{"formula": "BiSbTe3", "sg": "P2/m", "case": "La on Bi's site, an ordered alloy", "xc": "HSE06", "closest lanthanum–tellurium distance, charge state 0 [Å]": 3.19, "La off-site displacement, q = 0 [Å]": 0.05}
{"formula": "ZnTe", "sg": "F-43m", "case": "La on Zn's site", "xc": "DD-RSH-CAM", "remark": "this charge state isn't settled", "closest lanthanum–tellurium distance, charge state +1 [Å]": 2.97, "La off-site displacement, q = +1 [Å]": 1.52, "closest lanthanum–zinc distance, charge state 0 [Å]": 3.01, "La off-site displacement, q = 0 [Å]": 1.97, "closest lanthanum–zinc distance, charge state -1 [Å]": 2.96, "La off-site displacement, q = -1 [Å]": 1.25}